Simulation summary

Within r2SCAN, the (331) surface of CoMnTe (space group F-43m) is found to have a surface energy per unit area of 1.09 J/m^2.